Computed values

- gaseous [Mo(NMe2)4]2: ωB97M-V//PBE0-D3(BJ) ground-state spin multiplicity 1
- gaseous SF: ωB97M-V//PBE0-D3(BJ) ground-state spin multiplicity 2
- gaseous MoCpMe⁻, anion of: (cyclopentadienyl)(methyl)molybdenum: ωB97M-V//ωB97X-D3(BJ) ground-state spin multiplicity 2
- gaseous TeO2F⁺, rearranged, cation of: fluorodioxotellurium: ωB97M-V//ωB97X-D3(BJ) ground-state spin multiplicity 1
- gaseous ZrI2, name: zirconium diiodide: ωB97M-V//ωB97X-D3(BJ) ground-state spin multiplicity 3
- gaseous WBr: ωB97M-V//PBE0-D3(BJ) ground-state spin multiplicity 6
- gaseous Ti(OH)3: ωB97M-V//PBE0-D3(BJ) ground-state spin multiplicity 2
- gaseous V(NEtMe)3⁺, rearranged, cation of: tris(ethylmethylamido)vanadium: ωB97M-V//ωB97X-D3(BJ) ground-state spin multiplicity 2